TaNbSe5 (#107)
functional: SCAN
near-Fermi-level density of states (DOS, window half-width ≈ 0.2 eV): 0.482 states/eV per atom

ordered Hf0.25Zr0.75Se2 (#12), +5.4% shear strain between [100] and [010]
functional: PBE
near-Fermi-level density of states (DOS, window half-width ≈ 0.4 eV): 0.307 states/eV per atom
strain energy per atom: 10.56 meV/atom
shear stress: 2.674 GPa

C14 Laves phase TiFe2 (#194), -3% biaxial strain in the (0001) plane
functional: EAM (force field)
strain energy per atom: 26.46 meV/atom
⟨σ_∥⟩ (tension positive): -11.16 GPa

ordered PbS0.125Se0.875 (#47)
functional: r²SCAN+rVV10
ΔH_f: -0.70 eV/atom

Ge2Si3C3Sn2 (R3m), +2.4% biaxial strain in the (0001) plane, other dimensions held
functional: MACE-MPA-0 (machine-learned potential)
strain energy per atom: 13.21 meV/atom
⟨σ_∥⟩ (tension positive): 4.762 GPa

In3GaSe3S (P3m1)
functional: SevenNet-l3i5+D3(BJ) (machine-learned potential)
lowest zone-centre optic mode frequency (negative when imaginary): 16.50 1/cm

CsPbBr2I (#38), +1.5% uniaxial strain along [100]
functional: PET-OMAD-S+D3(BJ) (machine-learned potential)
volume per atom: 42.0 Å³/atom

MgZnIn4O8 (#216)
functional: MACE-MPA-0 (machine-learned potential)
remark: without LO-TO splitting
highest-frequency Γ mode without LO–TO splitting: 562 1/cm